DFT results

Cd2HfNbO6 in R3
functional: HSE06
cell volume per atom: 16 Å3/atom

Zr7Fe22 in Fm-3m
functional: r2SCAN
cell volume per atom: 14 Å3/atom

Al3Se4 in P-3m1
functional: r2SCAN+rVV10
cell volume per atom: 22 Å3/atom

NbSb3O7 in P-1
functional: HSE06
cell volume per atom: 16 Å3/atom